First-principles data

formula  functional  remark  Schottky barrier to the conduction band [eV]  Schottky barrier to the valence band [eV]
NbGe2(10-11)/BeO(10-10)  r2SCAN+rVV10 with HSE06 band edges  this method failed a lab check: a barrier's change between two metals on one substrate  5.04  4.56
PdCoO2 on an AlSb(001) substrate  r2SCAN with HSE06 band edges  this method failed a lab check: a barrier's change between two contacts on one III–V crystal; this method failed a lab check: a barrier's change between two nitrides or other such compounds on Si or Ge  1.23  0.34
Sc3RuC4 on a c-BN(110) substrate  r2SCAN with HSE06 band edges  this method failed its lab check  3.02  2.76
Gd on a CdSe(0001) substrate  r2SCAN with HSE06 band edges  this method failed a lab check: a barrier's change between two contacts on one III–V crystal; this method failed a lab check: a barrier's change between two nitrides or other such compounds on Si or Ge; 4f levels left out  -0.07  1.48